| Formula | Symmetry | Theory | Electron effective mass m* [m_0] |
|---|---|---|---|
| CsPb2BiBr8 | P2/m | r2SCAN+rVV10 | 0.53 |